DFT results

compound	symmetry	method	remark	highest Γ-point phonon frequency [1/cm]
tetragonal Hf2Pd3Ag	P4mm, tetragonal	HSE06	without LO-TO splitting	187